Relaxed structures from a DFT study of cyclo[CCHCHCHCH] adsorbed on Si-terminated MnP-type RhSi(011) (axes b < a < c) precovered with 12.6 Si per nm²

They can include metastable forms and reference structures, such as a clean host or a free molecule. Learned potentials proposed many of the starting structures, and made any amorphous part.

A slab (C5H4Rh48Si68), relaxed in rev-vdW-DF2 with the first 48 atoms held:
125
Lattice="13.2151 0 0 -5.5688 11.9845 0 0 0 25" pbc="T T F"
Si 12.645 1.027 6
Si 5.431 1.414 6
Si 7.949 4.023 6
Si 0.735 4.41 6
Si 3.253 7.019 6
Si 9.255 7.406 6
Si -1.443 10.016 6
Si 4.559 10.403 6
Rh 10.353 0.718 6.726
Rh 1.421 2.201 6.726
Rh 5.657 3.714 6.726
Rh 9.94 5.197 6.726
Rh 0.961 6.71 6.726
Rh 5.244 8.194 6.726
Rh -3.735 9.707 6.726
Rh 0.548 11.19 6.726
Rh 3.475 0.243 6.992
Rh 7.711 1.756 6.992
Rh -1.221 3.239 6.992
Rh 3.015 4.752 6.992
Rh 7.298 6.235 6.992
Rh -1.681 7.748 6.992
Rh 2.602 9.231 6.992
Rh 6.838 10.744 6.992
Si 3.701 2.543 7.718
Si 9.702 2.93 7.718
Si -0.995 5.539 7.718
Si 5.006 5.926 7.718
Si 7.524 8.535 7.718
Si 0.31 8.922 7.718
Si 2.828 11.531 7.718
Si -4.386 11.918 7.718
Si 0.161 2.173 8.795
Si 6.162 2.559 8.795
Si 8.68 5.169 8.795
Si 1.466 5.556 8.795
Si 3.984 8.165 8.795
Si -3.23 8.552 8.795
Si -0.712 11.161 8.795
Si 5.289 11.548 8.795
Rh 6.848 0.35 9.521
Rh 11.084 1.863 9.521
Rh 2.152 3.346 9.521
Rh 6.388 4.859 9.521
Rh -2.544 6.343 9.521
Rh 1.692 7.856 9.521
Rh 5.975 9.339 9.521
Rh -3.004 10.852 9.521
Rh 3.36 10.404 9.742
Rh 4.209 1.391 9.782
Rh 8.456 2.935 9.812
Rh -0.478 4.405 9.779
Rh 3.764 5.915 9.758
Rh 8.044 7.396 9.833
Rh -0.95 8.907 9.785
Rh 7.587 11.931 9.765
Si 1.064 10.085 10.438
Si 9.106 0.711 10.539
Si 1.942 1.066 10.546
Si 4.483 3.684 10.49
Si 10.446 4.095 10.497
Si -0.286 6.699 10.54
Si 8.239 9.726 10.46
Si 5.772 7.034 10.564
Si 5.608 0.407 11.589
Si 11.626 0.796 11.576
Si 0.909 3.363 11.563
Si 2.246 6.757 11.558
Si 4.777 9.376 11.561
Si -2.462 9.769 11.614
Si 6.937 3.833 11.681
Si 9.434 6.379 11.654
Rh 2.925 4.517 12.155
Rh 2.485 9.12 12.182
Rh -1.354 3.109 12.324
Rh 6.782 10.607 12.269
Rh 3.317 0.102 12.424
Rh 7.629 1.567 12.385
Rh -1.74 7.552 12.426
Rh 8.761 8.558 12.499
Rh -0.215 10.048 12.453
Rh 4.964 2.591 12.616
Rh 9.203 4.074 12.587
Rh 0.346 5.576 12.642
Rh 7.129 6.133 12.612
Rh 4.456 7.101 12.587
Rh 4.121 11.559 12.628
Rh 0.67 1.145 12.66
Si 1.721 11.297 13.205
Si 5.169 4.875 13.337
Si -2.029 5.348 13.309
Si 0.576 7.927 13.314
Si 6.427 8.354 13.344
Si -4.14 10.841 13.277
Si 10.003 1.812 13.436
Si 2.623 2.415 13.424
Si 2.731 7.974 14.319
Si -0.85 2.086 14.423
Si 1.995 4.654 14.391
Si 5.617 10.329 14.427
Si 6.474 1.48 14.523
Si 3.277 10.199 14.747
Si -2.021 11.356 14.741
Si 7.351 11.826 14.786
Si -0.301 4.316 14.866
Si 9.106 4.925 14.876
Si -1.942 7.78 14.877
Si 8.501 2.652 14.996
Si 3.908 5.988 14.983
Si 7.582 6.706 15.013
Si 9.042 8.564 14.985
Si -0.393 9.676 14.977
Si 4.157 1.64 15.079
Si 1.366 11.249 15.735
Si -2.038 5.597 15.895
Si -4.052 10.75 15.882
C 4.952 6.655 16.369
C 6.383 6.238 16.527
H 6.539 5.147 16.595
C 4.721 7.665 17.273
H 3.782 8.208 17.391
C 6.889 7.045 17.664
H 7.897 6.97 18.069
C 5.907 7.908 18.06
H 5.993 8.659 18.844

A slab (C5H4Rh48Si68), relaxed in rev-vdW-DF2 with the first 48 atoms held:
125
Lattice="13.2151 0 0 -5.5688 11.9845 0 0 0 25" pbc="T T F"
Si 12.645 1.027 6
Si 5.431 1.414 6
Si 7.949 4.023 6
Si 0.735 4.41 6
Si 3.253 7.019 6
Si 9.255 7.406 6
Si -1.443 10.016 6
Si 4.559 10.403 6
Rh 10.353 0.718 6.726
Rh 1.421 2.201 6.726
Rh 5.657 3.714 6.726
Rh 9.94 5.197 6.726
Rh 0.961 6.71 6.726
Rh 5.244 8.194 6.726
Rh -3.735 9.707 6.726
Rh 0.548 11.19 6.726
Rh 3.475 0.243 6.992
Rh 7.711 1.756 6.992
Rh -1.221 3.239 6.992
Rh 3.015 4.752 6.992
Rh 7.298 6.235 6.992
Rh -1.681 7.748 6.992
Rh 2.602 9.231 6.992
Rh 6.838 10.744 6.992
Si 3.701 2.543 7.718
Si 9.702 2.93 7.718
Si -0.995 5.539 7.718
Si 5.006 5.926 7.718
Si 7.524 8.535 7.718
Si 0.31 8.922 7.718
Si 2.828 11.531 7.718
Si -4.386 11.918 7.718
Si 0.161 2.173 8.795
Si 6.162 2.559 8.795
Si 8.68 5.169 8.795
Si 1.466 5.556 8.795
Si 3.984 8.165 8.795
Si -3.23 8.552 8.795
Si -0.712 11.161 8.795
Si 5.289 11.548 8.795
Rh 6.848 0.35 9.521
Rh 11.084 1.863 9.521
Rh 2.152 3.346 9.521
Rh 6.388 4.859 9.521
Rh -2.544 6.343 9.521
Rh 1.692 7.856 9.521
Rh 5.975 9.339 9.521
Rh -3.004 10.852 9.521
Rh -0.47 4.414 9.748
Rh 7.581 11.917 9.745
Rh 4.223 1.407 9.79
Rh 8.438 2.912 9.843
Rh 3.762 5.922 9.787
Rh 8.065 7.404 9.777
Rh -0.94 8.901 9.807
Rh 3.335 10.389 9.771
Si 5.81 7.052 10.447
Si 1.939 1.088 10.493
Si 4.433 3.703 10.519
Si 10.436 4.102 10.456
Si 8.268 9.705 10.463
Si 1.061 10.075 10.491
Si 9.061 0.699 10.577
Si -0.268 6.681 10.595
Si 11.592 0.745 11.536
Si 4.733 9.385 11.529
Si 5.636 0.437 11.626
Si 0.936 3.424 11.598
Si 9.46 6.357 11.627
Si 2.213 6.769 11.568
Si -2.462 9.755 11.602
Si 6.908 3.743 11.692
Rh -1.382 3.099 12.149
Rh 6.775 10.578 12.223
Rh 7.159 6.082 12.348
Rh 3.284 0.097 12.367
Rh 2.926 4.596 12.378
Rh -1.736 7.542 12.446
Rh 2.48 9.076 12.37
Rh 0.61 1.105 12.516
Rh 4.504 7.055 12.467
Rh 8.768 8.533 12.546
Rh -0.218 10.101 12.503
Rh 7.614 1.556 12.568
Rh 4.88 2.557 12.635
Rh 9.195 4.053 12.563
Rh 4.111 11.525 12.637
Rh 0.331 5.566 12.857
Si 6.417 8.367 13.181
Si -4.132 10.859 13.232
Si 5.212 4.816 13.311
Si -2.044 5.295 13.29
Si 0.554 7.967 13.337
Si 1.731 11.271 13.298
Si 10.043 1.806 13.389
Si 2.494 2.408 13.379
Si -0.944 2.054 14.296
Si 2.206 5.677 14.375
Si 5.692 10.316 14.41
Si 3.294 7.756 14.47
Si -1.835 11.341 14.636
Si 7.786 6.839 14.703
Si 3.37 10.063 14.707
Si 7.395 11.85 14.732
Si 6.884 1.208 14.927
Si 4.63 1.545 14.91
Si -0.237 4.182 14.918
Si 9.116 4.9 14.878
Si 5.41 6.54 14.894
Si -1.879 7.71 14.932
Si -4.007 8.668 14.99
Si 8.721 2.619 15.11
Si -0.272 9.553 15.064
C 2.127 2.521 15.312
H 1.717 1.536 15.597
C 3.523 2.736 15.827
Si -3.919 10.851 15.845
Si -2.022 5.493 15.861
Si 1.571 10.983 15.915
C 1.305 3.679 15.959
C 2.36 4.776 16.109
C 3.65 4.014 16.272
H 4.576 4.474 16.62
H 0.946 3.328 16.948
H 2.142 5.521 16.891

A slab (C5H4Rh48Si68), relaxed in rev-vdW-DF2 with the first 48 atoms held:
125
Lattice="13.2151 0 0 -5.5688 11.9845 0 0 0 25" pbc="T T F"
Si 12.645 1.027 6
Si 5.431 1.414 6
Si 7.949 4.023 6
Si 0.735 4.41 6
Si 3.253 7.019 6
Si 9.255 7.406 6
Si -1.443 10.016 6
Si 4.559 10.403 6
Rh 10.353 0.718 6.726
Rh 1.421 2.201 6.726
Rh 5.657 3.714 6.726
Rh 9.94 5.197 6.726
Rh 0.961 6.71 6.726
Rh 5.244 8.194 6.726
Rh -3.735 9.707 6.726
Rh 0.548 11.19 6.726
Rh 3.475 0.243 6.992
Rh 7.711 1.756 6.992
Rh -1.221 3.239 6.992
Rh 3.015 4.752 6.992
Rh 7.298 6.235 6.992
Rh -1.681 7.748 6.992
Rh 2.602 9.231 6.992
Rh 6.838 10.744 6.992
Si 3.701 2.543 7.718
Si 9.702 2.93 7.718
Si -0.995 5.539 7.718
Si 5.006 5.926 7.718
Si 7.524 8.535 7.718
Si 0.31 8.922 7.718
Si 2.828 11.531 7.718
Si -4.386 11.918 7.718
Si 0.161 2.173 8.795
Si 6.162 2.559 8.795
Si 8.68 5.169 8.795
Si 1.466 5.556 8.795
Si 3.984 8.165 8.795
Si -3.23 8.552 8.795
Si -0.712 11.161 8.795
Si 5.289 11.548 8.795
Rh 6.848 0.35 9.521
Rh 11.084 1.863 9.521
Rh 2.152 3.346 9.521
Rh 6.388 4.859 9.521
Rh -2.544 6.343 9.521
Rh 1.692 7.856 9.521
Rh 5.975 9.339 9.521
Rh -3.004 10.852 9.521
Rh 7.58 11.915 9.747
Rh 4.229 1.408 9.785
Rh -0.472 4.415 9.784
Rh 3.766 5.928 9.768
Rh 8.06 7.399 9.782
Rh -0.94 8.91 9.802
Rh 3.336 10.387 9.781
Rh 8.437 2.912 9.852
Si 1.939 1.086 10.471
Si 4.462 3.7 10.488
Si 10.43 4.102 10.466
Si 5.807 7.05 10.466
Si 8.255 9.705 10.466
Si 1.067 10.075 10.503
Si 9.051 0.698 10.588
Si -0.276 6.705 10.554
Si 11.586 0.738 11.531
Si 4.734 9.369 11.543
Si 5.652 0.437 11.63
Si 0.913 3.381 11.587
Si 9.446 6.353 11.637
Si 2.224 6.779 11.557
Si -2.476 9.745 11.598
Si 6.918 3.747 11.702
Rh -1.414 3.06 12.205
Rh 2.913 4.558 12.231
Rh 6.769 10.587 12.245
Rh 3.279 0.095 12.315
Rh 7.156 6.086 12.398
Rh -1.756 7.542 12.42
Rh 2.476 9.058 12.409
Rh 0.62 1.11 12.517
Rh 4.496 7.039 12.497
Rh 8.753 8.539 12.537
Rh -0.225 10.105 12.509
Rh 7.618 1.553 12.611
Rh 4.878 2.553 12.64
Rh 9.198 4.059 12.573
Rh 4.109 11.517 12.646
Rh 0.29 5.545 12.727
Si 6.41 8.359 13.213
Si -4.133 10.861 13.233
Si 2.555 2.39 13.345
Si 5.19 4.801 13.288
Si -2.036 5.298 13.324
Si 0.523 7.941 13.313
Si 1.735 11.256 13.32
Si 10.055 1.804 13.38
Si 2.141 5.487 14.23
Si -0.75 2.153 14.304
Si 5.654 10.317 14.417
Si 3.293 7.567 14.573
Si -1.778 11.332 14.556
Si 3.332 9.915 14.697
Si 7.371 11.867 14.736
Si 7.742 6.787 14.773
Si 4.644 1.583 14.888
Si 9.134 4.87 14.905
Si -1.94 7.728 14.903
Si 6.899 1.147 14.989
Si -0.115 4.335 15.01
Si 5.374 6.389 14.984
Si 9.139 8.66 14.999
Si 8.754 2.57 15.119
Si -0.276 9.492 15.055
C 2.187 2.717 15.248
H 1.351 2.044 15.521
C 1.791 4.182 15.615
Si -3.899 10.87 15.797
Si -2.012 5.547 15.894
Si 1.579 10.902 15.926
C 3.385 2.349 16.167
H 3.134 1.455 16.773
C 2.562 4.456 16.853
C 3.52 3.528 17.075
H 2.445 5.376 17.43
H 4.269 3.586 17.866

A slab (C5H4Rh48Si68), relaxed in rev-vdW-DF2 with the first 48 atoms held:
125
Lattice="13.2151 0 0 -5.5688 11.9845 0 0 0 25" pbc="T T F"
Si 12.645 1.027 6
Si 5.431 1.414 6
Si 7.949 4.023 6
Si 0.735 4.41 6
Si 3.253 7.019 6
Si 9.255 7.406 6
Si -1.443 10.016 6
Si 4.559 10.403 6
Rh 10.353 0.718 6.726
Rh 1.421 2.201 6.726
Rh 5.657 3.714 6.726
Rh 9.94 5.197 6.726
Rh 0.961 6.71 6.726
Rh 5.244 8.194 6.726
Rh -3.735 9.707 6.726
Rh 0.548 11.19 6.726
Rh 3.475 0.243 6.992
Rh 7.711 1.756 6.992
Rh -1.221 3.239 6.992
Rh 3.015 4.752 6.992
Rh 7.298 6.235 6.992
Rh -1.681 7.748 6.992
Rh 2.602 9.231 6.992
Rh 6.838 10.744 6.992
Si 3.701 2.543 7.718
Si 9.702 2.93 7.718
Si -0.995 5.539 7.718
Si 5.006 5.926 7.718
Si 7.524 8.535 7.718
Si 0.31 8.922 7.718
Si 2.828 11.531 7.718
Si -4.386 11.918 7.718
Si 0.161 2.173 8.795
Si 6.162 2.559 8.795
Si 8.68 5.169 8.795
Si 1.466 5.556 8.795
Si 3.984 8.165 8.795
Si -3.23 8.552 8.795
Si -0.712 11.161 8.795
Si 5.289 11.548 8.795
Rh 6.848 0.35 9.521
Rh 11.084 1.863 9.521
Rh 2.152 3.346 9.521
Rh 6.388 4.859 9.521
Rh -2.544 6.343 9.521
Rh 1.692 7.856 9.521
Rh 5.975 9.339 9.521
Rh -3.004 10.852 9.521
Rh 3.36 10.403 9.744
Rh 4.209 1.391 9.783
Rh 8.455 2.934 9.811
Rh -0.478 4.404 9.78
Rh 3.764 5.914 9.76
Rh 8.043 7.396 9.83
Rh -0.95 8.907 9.783
Rh 7.587 11.931 9.764
Si 1.065 10.083 10.438
Si 9.105 0.71 10.538
Si 1.943 1.066 10.545
Si 4.483 3.684 10.492
Si 10.446 4.095 10.492
Si -0.286 6.701 10.535
Si 8.24 9.724 10.458
Si 5.772 7.033 10.569
Si 5.607 0.404 11.589
Si 11.625 0.793 11.573
Si 0.909 3.361 11.563
Si 9.431 6.378 11.65
Si 2.247 6.756 11.558
Si 4.777 9.371 11.562
Si -2.464 9.77 11.614
Si 6.938 3.829 11.678
Rh 2.926 4.52 12.159
Rh 2.485 9.115 12.187
Rh -1.359 3.103 12.323
Rh 6.782 10.607 12.262
Rh 3.316 0.103 12.423
Rh 7.629 1.562 12.386
Rh -1.747 7.549 12.42
Rh -0.216 10.045 12.449
Rh 8.76 8.558 12.5
Rh 4.965 2.588 12.618
Rh 9.202 4.07 12.578
Rh 0.335 5.572 12.633
Rh 7.132 6.134 12.608
Rh 4.461 7.104 12.603
Rh 4.117 11.55 12.628
Rh 0.67 1.145 12.66
Si 1.716 11.292 13.208
Si 5.181 4.866 13.335
Si -2.037 5.347 13.307
Si 0.568 7.922 13.309
Si 6.438 8.358 13.341
Si -4.143 10.842 13.276
Si 10.001 1.806 13.421
Si 2.622 2.417 13.429
Si 2.72 7.963 14.317
Si -0.839 2.09 14.418
Si 1.969 4.66 14.384
Si 5.612 10.339 14.415
Si 6.469 1.473 14.527
Si -2.025 11.354 14.738
Si 3.269 10.191 14.753
Si 7.347 11.83 14.789
Si -0.318 4.322 14.87
Si 9.088 4.909 14.868
Si -1.978 7.775 14.867
Si 8.505 2.633 14.987
Si 3.897 5.963 14.959
Si 7.552 6.67 15.048
Si 9 8.552 14.993
Si -0.411 9.66 14.973
Si 4.154 1.641 15.087
Si 1.351 11.239 15.734
Si -2.064 5.595 15.892
Si -4.059 10.747 15.876
C 6.28 6.186 16.328
C 4.88 6.671 16.523
H 4.71 7.757 16.525
C 6.452 5.13 17.207
H 7.35 4.515 17.285
C 4.337 5.87 17.641
C 5.269 4.934 18
H 3.34 5.999 18.059
H 5.145 4.159 18.755

A slab (Rh48Si68), relaxed in rev-vdW-DF2 with the first 48 atoms held:
116
Lattice="13.2151 0 0 -5.5688 11.9845 0 0 0 25" pbc="T T F"
Si 12.645 1.027 6
Si 5.431 1.414 6
Si 7.949 4.023 6
Si 0.735 4.41 6
Si 3.253 7.019 6
Si 9.255 7.406 6
Si -1.443 10.016 6
Si 4.559 10.403 6
Rh 10.353 0.718 6.726
Rh 1.421 2.201 6.726
Rh 5.657 3.714 6.726
Rh 9.94 5.197 6.726
Rh 0.961 6.71 6.726
Rh 5.244 8.194 6.726
Rh -3.735 9.707 6.726
Rh 0.548 11.19 6.726
Rh 3.475 0.243 6.992
Rh 7.711 1.756 6.992
Rh -1.221 3.239 6.992
Rh 3.015 4.752 6.992
Rh 7.298 6.235 6.992
Rh -1.681 7.748 6.992
Rh 2.602 9.231 6.992
Rh 6.838 10.744 6.992
Si 3.701 2.543 7.718
Si 9.702 2.93 7.718
Si -0.995 5.539 7.718
Si 5.006 5.926 7.718
Si 7.524 8.535 7.718
Si 0.31 8.922 7.718
Si 2.828 11.531 7.718
Si -4.386 11.918 7.718
Si 0.161 2.173 8.795
Si 6.162 2.559 8.795
Si 8.68 5.169 8.795
Si 1.466 5.556 8.795
Si 3.984 8.165 8.795
Si -3.23 8.552 8.795
Si -0.712 11.161 8.795
Si 5.289 11.548 8.795
Rh 6.848 0.35 9.521
Rh 11.084 1.863 9.521
Rh 2.152 3.346 9.521
Rh 6.388 4.859 9.521
Rh -2.544 6.343 9.521
Rh 1.692 7.856 9.521
Rh 5.975 9.339 9.521
Rh -3.004 10.852 9.521
Rh 3.355 10.402 9.745
Rh 4.211 1.395 9.782
Rh 8.456 2.931 9.803
Rh -0.475 4.409 9.8
Rh 3.76 5.907 9.786
Rh 8.047 7.395 9.803
Rh -0.948 8.915 9.798
Rh 7.587 11.922 9.774
Si 9.112 0.709 10.531
Si 1.942 1.072 10.523
Si 4.464 3.689 10.514
Si 10.448 4.096 10.489
Si -0.298 6.717 10.525
Si 8.251 9.704 10.493
Si 1.07 10.082 10.456
Si 5.783 7.043 10.558
Si 2.236 6.757 11.545
Si 5.607 0.412 11.588
Si 11.623 0.787 11.577
Si 0.929 3.367 11.577
Si 9.461 6.402 11.641
Si 4.772 9.37 11.56
Si -2.472 9.752 11.617
Si 6.939 3.828 11.656
Rh 2.484 9.126 12.22
Rh -1.363 3.073 12.349
Rh 2.909 4.514 12.318
Rh 6.767 10.597 12.291
Rh 3.319 0.096 12.395
Rh 7.631 1.574 12.369
Rh 7.138 6.108 12.496
Rh -1.727 7.565 12.463
Rh -0.215 10.05 12.478
Rh 0.681 1.13 12.643
Rh 4.987 2.615 12.639
Rh 9.208 4.082 12.563
Rh 0.307 5.56 12.58
Rh 4.445 7.09 12.583
Rh 8.747 8.558 12.563
Rh 4.11 11.567 12.641
Si 1.711 11.319 13.211
Si -2.03 5.342 13.329
Si 0.613 7.911 13.319
Si -4.137 10.852 13.296
Si 9.98 1.839 13.406
Si 2.653 2.361 13.363
Si 5.22 4.92 13.353
Si 6.359 8.323 13.414
Si -0.681 2.144 14.409
Si 1.893 5.109 14.381
Si 2.829 7.937 14.377
Si 5.583 10.413 14.409
Si 6.492 1.553 14.529
Si -1.988 11.46 14.741
Si 8.997 5.062 14.778
Si 3.259 10.209 14.752
Si 7.36 11.855 14.826
Si -1.747 7.818 14.938
Si 8.522 2.745 14.981
Si -0.281 4.385 14.966
Si 7.655 7.018 14.965
Si -3.921 8.673 14.959
Si -0.347 9.8 15.004
Si 4.144 1.736 15.107
Si 3.99 6.004 15.177
Si 1.398 11.331 15.752
Si -2.098 5.635 15.905
Si -3.98 10.827 15.899
